HSE06 (partly with r2SCAN force constants) + T-matrix and Boltzmann transport run on zinc-blende AlSb, point defect Sn_Al, charge +1, no free-carrier scattering, 1e20 defects/cm³ (remark: the same calculation in r2SCAN missed its lab check on dopants that give free carriers; the defect's scattering is probably a little low) finished: average rate of phonon scattering by defects at 0.5 THz = 0.042 ns⁻¹, average rate of phonon scattering by defects at 1 THz = 1.2 ns⁻¹, average rate of phonon scattering by defects at 1.5 THz = 29 ns⁻¹, average rate of phonon scattering by defects at 2 THz = 49 ns⁻¹, average rate of phonon scattering by defects at 3 THz = 22 ns⁻¹
PBEsol (partly with r2SCAN force constants) + T-matrix and Boltzmann transport run on 3C-SiC (space group F4̄3m), point defect Te_C, charge +2, no free-carrier scattering, 1e20 defects/cm³ (remark: the same calculation in r2SCAN missed its lab check on dopants that give free carriers; the defect's scattering is probably a little low) finished: average rate of phonon scattering by defects at 2 THz = 2.5 ns⁻¹, average rate of phonon scattering by defects at 3 THz = 47 ns⁻¹, average rate of phonon scattering by defects at 4 THz = 690 ns⁻¹, average rate of phonon scattering by defects at 6 THz = 72 ns⁻¹, average rate of phonon scattering by defects at 8 THz = 130 ns⁻¹, average rate of phonon scattering by defects at 12 THz = 120 ns⁻¹
PBEsol (partly with r2SCAN force constants) + T-matrix and Boltzmann transport run on wurtzite AlN (space group P63mc), Re on Al's site, neutral, 1e20 defects/cm³ (remark: the same calculation in r2SCAN missed its lab check) finished: average rate of phonon scattering by defects at 2 THz = 11 ns⁻¹, average rate of phonon scattering by defects at 3 THz = 250 ns⁻¹, average rate of phonon scattering by defects at 4 THz = 410 ns⁻¹, average rate of phonon scattering by defects at 6 THz = 180 ns⁻¹, average rate of phonon scattering by defects at 8 THz = 120 ns⁻¹, average rate of phonon scattering by defects at 12 THz = 100 ns⁻¹
r2SCAN + T-matrix and Boltzmann transport run on zinc-blende BAs, point defect F_As, charge -1, 1 unpaired electron, F relaxed off the site, no free-carrier scattering, 1e20 defects/cm³ (remark: this method missed its lab check on dopants that give free carriers; leaves out scattering by the defect's spin or reorientation) finished: average rate of phonon scattering by defects at 1.5 THz = 1.1 ns⁻¹, average rate of phonon scattering by defects at 2 THz = 3.7 ns⁻¹, average rate of phonon scattering by defects at 3 THz = 29 ns⁻¹, average rate of phonon scattering by defects at 4 THz = 140 ns⁻¹, average rate of phonon scattering by defects at 6 THz = 93 ns⁻¹, average rate of phonon scattering by defects at 8 THz = 84 ns⁻¹
PBEsol (partly with r2SCAN force constants) + T-matrix and Boltzmann transport run on cubic AlP, point defect Y_Al, neutral, 1e20 defects/cm³ (remark: the same calculation in r2SCAN missed its lab check; from a small supercell, whose images affect the defect strongly) finished: average rate of phonon scattering by defects at 1 THz = 1.3 ns⁻¹, average rate of phonon scattering by defects at 1.5 THz = 39 ns⁻¹, average rate of phonon scattering by defects at 2 THz = 300 ns⁻¹, average rate of phonon scattering by defects at 3 THz = 97 ns⁻¹, average rate of phonon scattering by defects at 4 THz = 77 ns⁻¹, average rate of phonon scattering by defects at 6 THz = 53 ns⁻¹
PBEsol (partly with r2SCAN force constants) + T-matrix and Boltzmann transport run on MgO (space group Fm3̄m), point defect P_O, neutral, 1 unpaired electron, 1e20 defects/cm³ (remark: the same calculation in r2SCAN missed its lab check; leaves out scattering by the defect's spin or reorientation; the change in the bonds probably reaches beyond the atoms calculated; sensitive to a small gap between the defect's levels) finished: average rate of phonon scattering by defects at 2 THz = 3.9 ns⁻¹, average rate of phonon scattering by defects at 3 THz = 32 ns⁻¹, average rate of phonon scattering by defects at 4 THz = 160 ns⁻¹, average rate of phonon scattering by defects at 6 THz = 320 ns⁻¹, average rate of phonon scattering by defects at 8 THz = 200 ns⁻¹, average rate of phonon scattering by defects at 12 THz = 250 ns⁻¹
PBEsol (partly with r2SCAN force constants) + T-matrix and Boltzmann transport run on cubic diamond (C), point defect Y_C, neutral, 1 unpaired electron, 1e20 defects/cm³ (remark: the same calculation in r2SCAN missed its lab check; leaves out scattering by the defect's spin or reorientation; from a small supercell, whose images affect the defect strongly; rough, as an atom is too loosely held to be harmonic; rough, as its distortion may be an artifact of one k-point) finished: average rate of phonon scattering by defects at 4 THz = 17 ns⁻¹, average rate of phonon scattering by defects at 6 THz = 190 ns⁻¹, average rate of phonon scattering by defects at 8 THz = 93 ns⁻¹, average rate of phonon scattering by defects at 12 THz = 100 ns⁻¹, average rate of phonon scattering by defects at 16 THz = 180 ns⁻¹, average rate of phonon scattering by defects at 24 THz = 150 ns⁻¹
r2SCAN + T-matrix and Boltzmann transport run on monoclinic HfO₂ (space group P2₁/c), point defect Al_Hf, charge +1, no free-carrier scattering, 1e20 defects/cm³ (remark: this method missed its lab check on dopants that give free carriers; the defect's scattering is probably a little low; the host's anharmonic force constants fit less well than usual) finished: average rate of phonon scattering by defects at 1.5 THz = 26 ns⁻¹, average rate of phonon scattering by defects at 2 THz = 100 ns⁻¹, average rate of phonon scattering by defects at 3 THz = 67 ns⁻¹, average rate of phonon scattering by defects at 4 THz = 95 ns⁻¹, average rate of phonon scattering by defects at 6 THz = 110 ns⁻¹, average rate of phonon scattering by defects at 8 THz = 130 ns⁻¹